compound; theory; remark; result
one H atom on free-standing pristine monolayer 1H-MoS2; transition-state theory on r2SCAN+rVV10; "not checked against measurements; the atom probably desorbs more easily than it passes; rough, by a factor of ten or more; no tunnelling"; "log₁₀ of the rate in s⁻¹ of crossing the membrane's permeation barrier from the landing site (T = 25 °C) -3.0; decadic log of the Arrhenius prefactor (s⁻¹) for penetration from where it lands at 25 °C 13.6; log₁₀ of the rate in s⁻¹ of crossing the membrane's permeation barrier from the landing site (T = 400 °C) 6.0; decadic log of the Arrhenius prefactor (s⁻¹) for penetration from where it lands at 400 °C 13.3"
one Si atom on free-standing graphene with a divacancy rebuilt as three pentagons and three heptagons; transition-state theory on RPBE-D3(0) on r2SCAN+rVV10 geometries; "not checked against measurements; bonds of the sheet break open; rough, by a factor of ten or more; no tunnelling"; "log₁₀ of the rate in s⁻¹ of crossing the membrane's permeation barrier from the landing site (T = 25 °C) -40.5; log₁₀ of the rate in s⁻¹ of crossing the membrane's permeation barrier from the landing site (T = 400 °C) -11.0"
one F atom on free-standing monolayer 1H-WS2 with one S vacancy in the upper face; transition-state theory on RPBE-D3(0) on r2SCAN+rVV10 geometries; "not checked against measurements; bonds of the sheet break open; the atom probably desorbs more easily than it passes; rough, by a factor of ten or more; no tunnelling"; "log10 of the rate of crossing the barrier through the sheet in s⁻¹, from where it lands from above, 25 °C -89.7; log10 of the rate of crossing the barrier through the sheet in s⁻¹, from where it lands from above, 400 °C -32.7"